Relaxed structures from a DFT study of these cases:
- an As vacancy with added F near the interface of Al2O3 on In-terminated InAs(001)
- an As vacancy near the interface of Al2O3 on In-terminated InAs(001)

They can include metastable forms and reference structures, such as a clean host or a free molecule. Learned potentials proposed many of the starting structures, and made any amorphous part.

A periodic cell (Al62As39FH2In48O104, charge +1, net moment 1 μB), relaxed in r2SCAN:
256
Lattice="12.2171 0 0 0 12.2171 0 -0.1269 -0.2775 28.9809" pbc="T T T"
In 3.313 5.453 0.019
O 10.131 10.07 0.055
In 2.729 0.21 0.329
In 8.948 6.145 0.548
In 6.311 8.758 0.529
In 11.948 9.047 0.466
In 6.194 3.007 0.603
In 9.204 11.898 0.625
As 1.386 4.215 1.427
As 4.433 7.342 1.642
As 1.46 10.604 1.752
As 10.725 1.386 1.893
As 4.423 1.529 1.863
As 7.394 10.642 1.99
As 7.546 4.605 2.13
As 10.639 7.432 2.053
In 0.082 5.832 3.216
In 2.988 8.995 3.191
In 2.852 3.041 3.315
In 9.162 2.975 3.374
In 9.056 9.071 3.363
In 0.014 12.09 3.409
In 5.884 12.18 3.441
In 5.893 6.071 3.48
As 1.486 7.479 4.789
As 1.462 1.458 4.918
As 7.55 1.451 4.858
As 4.384 4.488 4.93
As 10.7 4.486 4.884
As 7.504 7.593 4.915
As 4.42 10.524 4.865
As 10.611 10.591 4.878
In 9.085 6.032 6.336
In 12.143 9.008 6.326
In 12.13 2.947 6.436
In 6.008 2.973 6.37
In 6.011 9.105 6.442
In 2.943 12.089 6.395
In 9.043 12.104 6.382
In 2.941 6.054 6.464
As 4.495 1.409 7.891
As 10.558 1.427 7.912
As 7.538 4.52 7.88
As 10.563 7.575 7.913
As 1.404 10.565 7.907
As 1.4 4.502 7.967
As 4.516 7.557 7.969
As 7.524 10.633 7.981
In 2.975 2.947 9.392
In 9.022 2.96 9.389
In 12.056 6.04 9.438
In 3.002 9.121 9.441
In 12.056 12.089 9.398
In 5.973 -0.07 9.496
In 6.039 6.007 9.478
In 9.064 9.106 9.496
As 1.439 1.365 10.914
As 1.441 7.562 10.868
As 7.453 1.558 10.983
As 4.468 4.445 10.959
As 10.48 4.497 10.982
As 7.559 7.533 11.02
As 4.446 10.656 11.053
As 10.573 10.68 11.053
In 0.125 3.178 12.2
In 2.924 6.022 12.388
In 0.038 9.138 12.416
In 8.865 -0.046 12.458
In 5.993 9.06 12.508
In 2.889 -0.057 12.621
In 5.905 2.97 12.612
In 9.086 6.07 12.624
F 9.597 1.488 13.909
As 10.863 7.524 13.873
As 4.336 7.561 13.925
As 1.472 4.438 14.021
As 7.489 10.646 14.021
As 7.361 4.617 14.129
As 1.284 10.711 14.109
As 4.427 1.396 14.218
In 9.265 9.139 15.198
In 8.52 2.667 15.347
In -0.007 5.971 15.526
In 3.171 3.222 15.625
H 8.246 7.708 15.618
In 2.86 9.173 15.555
In 5.619 6.024 15.67
In 5.803 11.847 15.728
O 7.117 1.309 16.04
In 11.797 11.821 16.016
O 4.695 10.061 16.16
O 11.047 9.793 16.306
O 3.962 4.971 16.548
O 10.863 5.073 16.68
O 6.393 7.522 16.928
O 1.363 6.654 17.023
O 3.796 7.624 17.12
Al 5.15 8.722 17.232
O 1.314 0.018 17.274
O 9.024 2.636 17.329
O 8.314 9.759 17.275
O 2.355 2.582 17.428
O 1.76 9.549 17.493
O 9.738 7.657 17.601
Al 7.956 8.025 17.589
O 11.466 1.494 17.675
O 8.128 5.248 17.736
Al 9.77 5.876 17.698
Al 3.011 6.065 17.658
Al 7.179 1.262 17.802
Al 10.737 9.115 17.887
O 5.948 0.008 17.959
Al 0.948 1.582 18.014
Al 1.308 8.014 18.158
O 8.629 0.404 18.396
Al 1.892 11.054 18.409
Al 8.224 3.699 18.503
Al 8.68 10.899 18.535
Al 9.984 1.659 18.618
O 5.741 9.558 18.623
O 6.716 2.739 18.696
O 10.438 10.617 18.799
O 2.586 4.823 19.02
O 12.003 8.43 18.964
Al 5.112 11.148 19.048
O 3.437 11.336 19.018
Al 2.853 3.08 19.081
O 2.455 7.305 19.289
O 7.602 7.629 19.332
O 5.515 5.077 19.418
O 9.961 5.8 19.444
O 1.51 2.066 19.685
O 9.157 2.897 19.788
Al 6.369 6.45 19.904
O 0.812 11.432 19.882
Al 5.795 3.491 20.038
O 8.058 10.17 19.964
O 4.224 2.59 20.116
Al 11.234 11.438 20.147
O 10.645 0.865 20.225
O 11.535 3.406 20.187
Al 6.594 9.106 20.226
O 0.216 6.185 20.344
O 5.281 7.772 20.36
Al 11.124 5.023 20.488
Al 1.898 5.621 20.48
Al 3.567 7.852 20.543
Al 11.65 7.811 20.624
Al 9.038 6.62 20.759
O 5.595 10.707 20.801
O 9.902 8.145 20.939
Al 10.104 2.303 21.235
Al 0.605 2.732 21.18
O 7.462 6.059 21.254
O 3.01 9.353 21.265
Al 1.643 -0.152 21.379
Al 8.954 9.715 21.446
O 3.072 6.468 21.514
O 10.648 10.493 21.535
O 3.395 -0.009 21.632
O 5.976 1.049 21.632
O 6.724 3.56 21.558
O 1.591 4.195 21.623
Al 4.252 1.586 21.662
O 10.147 5.571 21.849
O 0.316 8.249 22.027
O 7.383 8.788 21.962
Al 4.147 10.562 21.972
O 1.056 1.283 22.14
O 8.326 11.176 22.334
Al 6.634 11.709 22.252
O 8.85 1.713 22.383
O 11.338 2.72 22.515
Al 1.712 9.291 22.544
O 0.903 10.876 22.457
Al 7.113 2.151 22.579
Al 7.085 5.146 22.716
O 3.909 2.645 22.965
O 5.278 5.156 22.973
Al 4.022 6.389 22.974
O 4.833 7.903 23.149
Al 11.483 10.732 23.099
O 5.425 10.899 23.211
Al 1.422 4.582 23.389
Al 6.544 8.147 23.41
Al 9.036 0.198 23.452
O 10.918 0.173 23.521
O 8.527 4.431 23.494
O 0.057 5.641 23.511
Al 0.017 1.554 23.603
Al 10.344 5.234 23.624
O 3.072 10.356 23.623
O 7.197 0.589 23.773
Al 0.031 7.489 23.842
Al 4.839 3.72 23.916
O 1.818 8.212 23.901
O 2.812 5.555 24.046
O 7.225 6.613 24.005
O 6.446 2.897 24.163
O 11.55 9.379 24.221
O 1.052 3.109 24.275
O 10.422 6.897 24.332
Al 4.307 11.31 24.465
O 8.971 11.344 24.95
O 6.604 9.07 24.996
O 4.547 0.694 25.055
Al 8.356 3.635 25.069
Al 2.729 9.168 25.104
O 0.756 0.839 25.222
O 10.13 4.148 25.237
Al 6.543 1.287 25.327
O 4.554 4.548 25.532
Al 7.529 10.466 25.545
Al 3.403 5.933 25.716
O 0.35 7.522 25.732
Al 7.372 6.425 25.801
O 3.629 7.731 25.792
O 4.249 10.162 25.812
O 8.229 2.018 25.867
Al 1.357 2.435 25.867
Al 12.032 9.291 25.951
O 7.319 4.638 26.15
Al 10.499 6.968 26.082
O 1.489 10.127 26.059
Al 5.256 8.427 26.223
O 6.497 11.746 26.224
O 11.436 10.941 26.443
Al 0.751 11.769 26.441
O 8.793 7.148 26.536
Al 4.153 1.417 26.623
O 5.914 6.872 26.623
Al 9.75 11.206 26.551
O 5.697 2.277 26.683
O 2.819 2.416 26.719
Al 10.944 4.027 26.787
Al 5.717 4.08 26.767
O 8.479 9.992 26.942
O 0.205 3.103 26.987
O 10.785 8.478 27.037
O 2.303 5.634 27.059
O 11.409 5.706 27.061
Al 5.158 10.998 27.131
Al 0.774 6.578 27.196
Al 8.756 1.822 27.582
O 4.096 0.005 27.75
O 9.557 0.257 27.697
O 5.554 9.42 27.747
Al 9.121 8.615 27.82
O 10.077 2.948 27.888
O 1.004 0.386 28.001
H 9.06 5.038 28.071
O 5.051 4.273 28.393
O 0.983 7.552 28.578
O 7.581 1.607 28.829
In 11.945 2.068 28.794
O 8.034 7.771 28.977

A periodic cell (Al62As39FH2In48O104, charge +2), relaxed in r2SCAN:
256
Lattice="12.2171 0 0 0 12.2171 0 -0.1269 -0.2775 28.9809" pbc="T T T"
In 3.281 5.435 0.017
In 2.675 0.178 0.323
In 8.965 6.125 0.526
In 6.313 8.723 0.497
In 11.936 9.057 0.464
In 6.167 2.959 0.582
In 9.19 11.867 0.603
As 1.387 4.181 1.433
As 4.452 7.305 1.634
As 1.468 10.568 1.767
As 10.731 1.329 1.893
As 4.413 1.479 1.851
As 10.659 7.406 2.036
As 7.41 10.591 1.979
As 7.566 4.557 2.081
In 0.113 5.815 3.201
In 3.035 8.968 3.177
In 2.887 3.024 3.304
In 9.19 2.952 3.344
In 9.085 9.04 3.352
In 0.044 12.064 3.414
In 5.916 12.155 3.414
In 5.941 6.033 3.451
As 7.597 1.416 4.835
As 1.541 7.446 4.773
As 1.515 1.425 4.907
As 4.445 4.45 4.918
As 10.742 4.452 4.86
As 7.556 7.546 4.902
As 4.476 10.489 4.851
As 10.653 10.55 4.873
In 9.153 6 6.32
In -0.005 8.978 6.298
In 6.073 2.937 6.352
In 12.187 2.919 6.403
In 3.012 6.028 6.438
In 6.076 9.072 6.415
In 3.013 12.063 6.37
In 9.103 12.083 6.358
As 4.585 1.351 7.883
As 10.631 1.399 7.894
As 1.488 4.446 7.933
As 7.611 4.484 7.863
As 10.669 7.525 7.894
As 1.478 10.537 7.884
As 4.593 7.525 7.953
As 7.606 10.592 7.957
In 3.071 2.904 9.358
In 9.112 2.943 9.367
In 12.169 5.982 9.405
In 3.094 9.115 9.402
In 9.171 9.072 9.44
In 12.148 12.071 9.362
In 6.118 5.97 9.453
In 6.087 12.108 9.488
As 1.595 7.49 10.826
As 1.522 1.345 10.913
As 4.562 4.388 10.935
As 7.569 1.532 10.978
As 10.587 4.468 10.97
As 7.687 7.492 10.958
As 10.664 10.666 11.015
As 4.558 10.606 11.051
In 0.248 3.188 12.195
In 0.066 9.008 12.262
In 3.095 6.007 12.395
In 8.986 -0.061 12.454
In 6.141 8.992 12.466
In 3.113 0.042 12.561
In 6.028 2.953 12.596
In 9.185 6.043 12.594
As 4.895 7.143 13.911
As 10.908 7.554 13.85
As 1.642 10.433 13.864
F 9.79 1.337 14.016
As 1.54 4.501 14.03
As 7.55 10.662 13.976
As 7.541 4.527 14.127
As 4.553 1.442 14.26
In 3.361 8.844 15.058
In 9.186 9.046 15.176
In 8.709 2.606 15.375
H 8.173 7.599 15.368
In -0.016 5.994 15.511
In 3.296 3.339 15.589
In 5.932 11.855 15.733
O 7.237 1.31 16.057
O 4.78 10.067 16.082
In 0.451 10.861 16.06
In 6.189 5.723 16.164
O 11.015 9.678 16.323
O 4.136 5.036 16.619
O 10.713 5.262 16.618
O 1.369 6.702 16.976
O 6.434 7.635 16.987
O 3.72 7.759 17.109
Al 5.124 8.778 17.237
O 2.407 2.65 17.348
O 8.327 9.928 17.267
O 1.291 0.066 17.356
O 9.019 2.724 17.404
O 7.91 5.249 17.547
Al 9.549 5.996 17.599
Al 3.031 6.136 17.596
O 1.506 9.717 17.599
O 9.5 7.761 17.662
Al 7.239 1.352 17.823
O 11.488 1.825 17.8
Al 0.947 1.7 17.927
Al 7.794 8.336 17.864
Al 10.624 9.138 17.94
O 6.006 0.069 17.968
Al 1.237 8.07 18.11
O 8.658 0.515 18.494
Al 8.238 3.803 18.568
O 5.842 9.602 18.595
Al 8.697 11.02 18.58
Al 1.871 11.153 18.589
Al 10.021 1.775 18.722
O 6.727 2.822 18.711
O 10.445 10.673 18.834
O 11.886 8.352 18.914
Al 2.919 3.177 18.986
O 2.577 4.914 18.964
Al 5.166 11.197 19.035
O 3.489 11.298 18.995
O 2.346 7.397 19.297
O 5.513 5.134 19.41
O 9.676 5.657 19.35
O 7.519 7.632 19.476
O 1.587 2.15 19.599
O 9.162 3.007 19.87
O 8.049 10.149 19.938
Al 5.789 3.542 20.049
O 0.784 11.535 20.002
O 4.223 2.651 20.082
Al 6.237 6.514 20.053
Al 11.188 11.505 20.217
O 10.605 0.926 20.328
O 0.08 6.125 20.254
O 5.16 7.878 20.349
Al 6.524 9.169 20.32
O 11.494 3.374 20.439
Al 10.954 4.987 20.408
Al 1.827 5.7 20.422
Al 11.59 7.783 20.597
Al 3.446 7.942 20.566
Al 8.919 6.618 20.773
O 5.55 10.752 20.798
O 9.845 8.121 20.901
Al 0.78 2.803 21.029
O 2.906 9.454 21.256
Al 10.056 2.38 21.378
O 7.352 6.097 21.353
Al 1.512 -0.043 21.54
O 3 6.521 21.496
Al 8.915 9.723 21.459
O 3.273 0.09 21.641
Al 4.196 1.657 21.647
O 6.665 3.591 21.578
O 1.655 4.239 21.562
O 10.59 10.503 21.567
O 5.893 1.086 21.657
O 10.029 5.539 21.787
O 0.294 8.259 21.951
O 7.332 8.814 21.991
Al 4.052 10.649 21.964
O 0.794 1.434 22.133
O 8.252 11.191 22.315
Al 6.574 11.761 22.288
O 8.73 1.682 22.355
Al 1.613 9.347 22.545
Al 7.038 2.189 22.611
O 0.804 10.948 22.561
Al 7.021 5.142 22.796
O 3.766 2.707 22.932
O 10.947 2.999 22.907
O 5.202 5.169 22.983
Al 3.957 6.419 22.963
O 4.788 7.922 23.11
Al 11.372 10.776 23.162
O 5.341 10.935 23.195
Al 1.438 4.588 23.346
O 0.074 5.633 23.362
Al 6.489 8.142 23.431
Al 8.945 0.211 23.455
O 10.81 0.24 23.518
O 8.44 4.35 23.528
Al 10.395 4.987 23.537
O 3.005 10.401 23.615
Al 12.029 1.736 23.671
O 7.126 0.588 23.795
Al -0.021 7.431 23.801
Al 4.726 3.736 23.921
O 1.772 8.226 23.855
O 2.782 5.568 24.044
O 7.15 6.603 24.039
O 6.288 2.865 24.168
O 11.467 9.341 24.176
O 1.012 3.166 24.287
O 10.424 6.737 24.278
Al 4.25 11.319 24.48
O 8.907 11.316 24.932
O 6.531 9.074 24.997
O 4.469 0.707 25.06
Al 8.351 3.647 25.142
Al 2.67 9.171 25.079
O 0.618 0.911 25.232
Al 6.46 1.3 25.336
O 10.074 4.151 25.329
O 4.485 4.543 25.551
Al 7.463 10.462 25.552
Al 3.356 5.94 25.723
O 0.338 7.498 25.677
Al 7.302 6.409 25.828
O 3.579 7.735 25.761
O 4.189 10.158 25.811
O 8.157 2.016 25.883
Al 1.291 2.474 25.883
Al 11.983 9.263 25.901
Al 10.44 6.905 26.018
O 1.427 10.139 26.006
O 7.247 4.625 26.174
Al 5.192 8.431 26.231
O 6.427 11.742 26.22
O 11.378 10.924 26.367
Al 0.675 11.781 26.401
O 8.744 7.124 26.503
Al 9.699 11.172 26.534
Al 4.081 1.411 26.638
O 5.632 2.258 26.719
O 2.755 2.417 26.728
O 5.852 6.881 26.651
Al 5.649 4.058 26.777
Al 10.886 4.043 26.871
O 10.731 8.446 26.941
O 8.416 9.974 26.939
O 0.161 3.131 27.033
O 2.264 5.642 27.067
O 11.379 5.723 27.079
Al 5.098 10.993 27.138
Al 0.736 6.599 27.174
Al 8.717 1.785 27.588
O 4.03 -0.006 27.749
O 9.535 0.23 27.674
Al 9.105 8.585 27.771
O 5.497 9.418 27.754
O 10.031 2.91 27.934
O 0.951 0.353 27.983
H 9.081 5.042 28.031
O 5.012 4.253 28.41
O 0.969 7.622 28.516
O 7.55 1.529 28.835
In 11.913 2.026 28.795
O 8.043 7.746 28.956
O 10.012 9.778 28.966

A periodic cell (Al62As39FH2In48O104, charge +2), relaxed in r2SCAN:
256
Lattice="12.2171 0 0 0 12.2171 0 -0.1269 -0.2775 28.9809" pbc="T T T"
O 8.153 8.018 0.013
In 2.668 0.216 0.314
In 11.888 9.196 0.408
In 6.174 2.977 0.544
In 6.274 8.744 0.472
In 8.958 6.135 0.611
In 9.064 11.997 0.637
As 1.335 4.25 1.4
As 4.387 7.351 1.625
As 4.39 1.54 1.839
As 1.411 10.648 1.784
As 10.684 1.415 1.897
As 10.633 7.549 2.027
As 7.356 10.616 1.988
As 7.492 4.59 2.115
In 0.069 5.917 3.197
In 2.964 9.023 3.196
In 2.831 3.09 3.286
In 5.868 -0.01 3.433
In 9.133 3.011 3.396
In 9.029 9.105 3.413
In 12.186 12.142 3.44
In 5.852 6.082 3.465
As 1.454 7.538 4.825
As 1.44 1.523 4.921
As 7.5 1.498 4.893
As 10.679 4.557 4.871
As 7.462 7.611 4.923
As 4.383 10.58 4.875
As 10.57 10.643 4.928
As 4.345 4.523 4.95
In 2.918 -0.055 6.413
In 9.005 -0.048 6.421
In 5.95 3.015 6.427
In 12.122 3.033 6.441
In 9.056 6.068 6.352
In 5.969 9.143 6.439
In 12.106 9.064 6.378
In 2.921 6.109 6.49
As 10.556 1.499 7.925
As 7.494 4.588 7.922
As 1.393 10.633 7.943
As 4.393 1.5 7.991
As 1.375 4.58 8.017
As 4.493 7.614 8.012
As 10.541 7.583 7.959
As 7.459 10.686 7.997
In 12.086 -0.017 9.426
In 9.05 3.067 9.39
In 5.889 -0.031 9.52
In 2.879 3.056 9.545
In 6.006 6.072 9.549
In 12.061 6.095 9.537
In 8.972 9.097 9.465
In 2.987 9.195 9.484
As 7.438 1.636 10.941
As 1.463 7.647 10.961
As 10.567 10.661 10.955
As 1.273 1.534 11.087
As 4.449 4.541 11.087
As 10.462 4.567 11.05
As 7.442 7.675 11.123
As 4.396 10.718 11.167
In 8.721 12.016 12.176
In 0.008 9.233 12.451
In 2.878 0.134 12.635
In 5.963 3.018 12.645
In 11.967 3.108 12.617
In 2.95 6.165 12.561
In 9.041 6.181 12.598
In 5.819 9.076 12.748
As 10.928 7.53 13.863
As 1.501 4.433 14.05
As 7.49 4.602 14.103
As 7.524 10.738 14.056
As 1.164 10.963 14.113
F 10.55 2.487 14.242
As 4.515 1.481 14.288
As 4.35 7.505 14.315
H 7.965 7.751 15.141
In 9.203 9.024 15.101
In 2.863 9.47 15.416
In 0.028 5.941 15.512
In 3.27 3.34 15.634
In 6.15 -0.025 15.749
In 9.028 3.223 15.69
In 6.184 5.684 16.142
O 7.549 1.61 16.187
O 11.013 9.794 16.241
O 10.542 5.165 16.351
O 4.631 10.003 16.36
In 12.07 11.586 16.39
O 4.16 5.027 16.615
O 1.51 6.646 16.957
O 6.421 7.58 16.957
O 1.702 -0.043 17.291
O 2.508 2.642 17.446
O 7.914 5.014 17.359
Al 9.454 5.925 17.447
Al 5.059 8.634 17.374
O 8.586 9.906 17.395
O 9.39 7.664 17.467
O 1.711 9.506 17.464
O 11.733 1.206 17.644
O 9.528 2.928 17.673
Al 3.087 5.993 17.676
Al 10.448 9.148 17.79
Al 7.481 1.378 17.927
Al 7.716 8.394 17.877
O 6.265 0.048 17.974
Al 1.238 1.501 18.007
Al 1.121 7.979 18.079
O 3.908 7.525 18.175
Al 2.123 10.928 18.449
O 6.142 9.49 18.535
O 8.909 0.597 18.584
O 11.709 8.255 18.718
Al 8.858 11.091 18.681
Al 10.493 1.899 18.81
Al 8.472 3.867 18.769
O 10.612 10.698 18.753
O 7.029 2.795 18.882
O 2.584 4.882 19.018
O 3.721 11.033 18.95
Al 5.401 11.084 18.963
Al 2.959 3.151 19.124
O 9.509 5.445 19.224
O 5.629 5.062 19.395
O 7.606 7.552 19.467
O 11.76 3.237 19.622
O 1.826 7.411 19.558
O 1.742 1.952 19.687
O 0.977 11.394 19.83
O 8.195 10.139 19.987
O 4.361 2.59 20.073
Al 5.913 3.498 20.083
Al 6.26 6.483 20.055
O 9.411 3.083 20.176
O 12.088 5.907 20.162
Al 3.487 7.81 20.171
Al 11.402 11.381 20.158
O 10.838 0.837 20.346
Al 10.813 4.614 20.289
Al 1.677 5.693 20.403
Al 11.616 7.625 20.448
O 5.264 7.871 20.429
Al 6.661 9.092 20.366
Al 8.935 6.55 20.715
O 5.721 10.671 20.748
O 9.893 8.024 20.855
Al 0.607 2.667 20.992
O 3.028 9.295 21.12
O 7.38 6.048 21.344
O 3.118 6.415 21.296
Al 1.718 -0.168 21.375
O 3.466 -0.058 21.529
Al 10.021 2.022 21.466
O 1.493 4.183 21.5
Al 9.038 9.646 21.492
O 10.694 10.439 21.484
Al 4.309 1.54 21.603
O 6.754 3.514 21.63
O 6.032 0.99 21.662
O 10.018 5.418 21.692
O 0.283 8.121 21.855
Al 4.174 10.466 21.869
O 7.439 8.758 22.023
O 1.063 1.264 22.077
O 11.377 2.759 22.303
Al 1.686 9.183 22.338
Al 6.691 11.652 22.31
O 0.909 10.818 22.351
O 8.395 11.113 22.41
O 8.805 1.614 22.608
Al 7.072 2.101 22.669
Al 7.029 5.107 22.78
Al 3.973 6.378 22.821
O 3.859 2.592 22.878
O 5.215 5.109 22.921
Al 11.505 10.745 23.048
O 5.422 10.81 23.141
O 4.821 7.849 23.16
Al 1.341 4.567 23.268
O -0.029 5.621 23.397
Al 6.519 8.113 23.448
O 10.923 0.187 23.468
Al 0.054 1.571 23.536
O 8.477 4.38 23.519
Al 10.275 5.21 23.502
O 3.076 10.311 23.498
Al 9.017 0.072 23.658
Al -0.036 7.477 23.707
O 1.761 8.179 23.76
O 7.153 0.45 23.865
Al 4.747 3.681 23.863
O 2.748 5.528 23.916
O 7.157 6.556 24.041
O 11.516 9.349 24.086
O 6.327 2.811 24.177
O 0.976 3.111 24.206
O 10.322 6.876 24.192
Al 4.29 11.258 24.378
O 4.494 0.637 25.013
Al 2.691 9.141 24.954
O 6.569 9.058 25.005
Al 8.366 3.618 25.112
O 9.013 11.227 25.12
O 0.76 0.845 25.155
O 10.126 4.122 25.199
Al 6.473 1.233 25.358
O 4.476 4.53 25.477
Al 3.315 5.919 25.607
O 0.252 7.511 25.606
Al 7.487 10.461 25.605
O 3.561 7.705 25.695
O 4.204 10.126 25.732
Al 1.31 2.449 25.815
Al 7.28 6.363 25.822
Al 11.991 9.298 25.821
O 8.177 1.984 25.85
Al 10.44 6.962 25.942
O 1.462 10.118 25.897
O 7.247 4.579 26.155
Al 5.172 8.405 26.186
O 6.422 11.73 26.268
O 11.442 10.93 26.386
Al 0.741 11.755 26.364
O 8.742 7.028 26.515
Al 4.07 1.37 26.572
O 2.791 2.442 26.626
O 5.851 6.87 26.647
O 5.62 2.223 26.699
Al 5.621 4.027 26.722
Al 10.924 4.04 26.759
O 10.598 8.554 26.773
Al 9.776 10.905 26.871
O 0.187 3.12 26.961
O 2.234 5.67 26.994
O 11.356 5.739 26.989
Al 0.711 6.63 27.102
O 8.24 9.901 27.06
Al 5.049 10.96 27.093
Al 8.745 1.752 27.538
O 3.977 -0.032 27.699
O 9.537 0.202 27.705
Al 9.001 8.481 27.705
O 5.39 9.383 27.742
O 10.045 2.911 27.814
O 0.973 0.383 27.938
H 9.16 5.014 28.158
O 4.994 4.248 28.359
O 0.848 7.743 28.383
In 11.884 2.025 28.733
O 10.027 9.966 28.722
O 7.588 1.546 28.827
In 3.147 5.168 28.937
